{"compound": "TiNb", "space_group": "Cmmm, orthorhombic", "system": "(100) slab, 9.8 Å slab", "method": "PBE", "density of states N(E) averaged over approximately E_F ± 0.2 eV [states/eV per atom]": 1.492}
{"compound": "ZrSi2", "space_group": "Fddd", "system": "(001) surface, 11.2 Å film", "method": "PBE", "density of states N(E) averaged over approximately E_F ± 0.2 eV [states/eV per atom]": 0.459}
{"compound": "Ge4Si3C", "space_group": "R3m", "system": "(11-20) surface, 7.5 Å film", "method": "PBEsol", "remark": "doubtful", "density of states N(E) averaged over approximately E_F ± 0.2 eV [states/eV per atom]": 0.221}
{"compound": "2H-TaS2", "space_group": "P63/mmc", "system": "sheet, 3 layers", "method": "PBE", "density of states N(E) averaged over approximately E_F ± 0.2 eV [states/eV per atom]": 0.731}